At the r2SCAN meta-GGA level, scheelite-type BaWO4 (#88) (C2/c symmetry prior to optimization) shows a shear modulus (Hill average) of 26.13 GPa, a Young's modulus (Hill average) of 68.96 GPa, an elastic constant C11 of 99.33 GPa, an elastic constant C12 of 58.33 GPa and an elastic constant C13 of 44.28 GPa.
According to DFT (PBEsol), YPd2Al (P63/mmc) (remark: without LO-TO splitting) has a top optical phonon of 293 cm⁻¹.
At the DFT (PBEsol) level, Ba2AuO2Br (#166) shows a volume of 26.2 Å³ per atom.
At the DFT (PBEsol) level, K2HfTeO6 (Fm-3m) (+2.4% uniaxial strain along [001]) (remark: without LO-TO splitting) shows a top optical phonon of 812 cm⁻¹.
At the DFT (PBEsol) level, TiNbAl (P63/mmc) (+3.6% shear strain between [11-20] and [1-100]) (remark: without LO-TO splitting) shows a top optical phonon of 361 cm⁻¹.
At the MS-B86bl level, IrAl6Si2 (#189) shows an energy of formation of -0.27 eV per atom.
At the DFT (PBEsol) level, ScRh2In (Fm-3m) shows a lowest optical phonon at the zone centre (negative if imaginary) of 166.2 cm⁻¹.
According to LAK, ZrAgCd2 (P4/mmm) (on the lattice of ZrAgIn2) has a density of states within about 0.2 eV of the Fermi level of 0.961 states/eV per atom and a mean Fermi velocity of 3.558 10⁵ m/s.
According to DFT (PBEsol), CsNbCl6 (#148) has a bulk modulus of 11 GPa.
At the DFT (PBEsol) level, CaAuO2 (#12) (constrained to the SrAuO2 lattice) shows a calculated band gap of 1.51 eV.
At the r2SCAN meta-GGA level, Ba2Cu3AgO4 (#12) (+2% [010] uniaxial strain, lateral dimensions fixed) (remark: without LO-TO splitting) shows a top optical phonon of 619 cm⁻¹.
At the MACE-MPA-0 (machine-learned potential) level, VTiGe (#189) shows a lowest optical phonon at the zone centre (negative if imaginary) of 100.8 cm⁻¹.